DFT results

1. K3Ac(BO3)2 (space group P-3m1): r2SCAN + spin-orbit coupling E_g (r2SCAN+SOC) 3.34 eV